H diffusion along the [1-100] symmetric tilt boundary with a (11-22) boundary plane in hcp Ru by RPBE (remark: the same calculation in r2SCAN missed its lab check) => energy of the substitutional H above the most stable state of H there 1.85 eV, energy of the interstitial H above the most stable state of H there 0.00 eV
GB diffusion of H in the Σ5 (210)[001] symmetric tilt GB of fcc Rh by RPBE (remark: the same calculation in r2SCAN missed its lab check) => energy of the substitutional H above the most stable state of H there 0.93 eV, energy of the interstitial H above the most stable state of H there 0.00 eV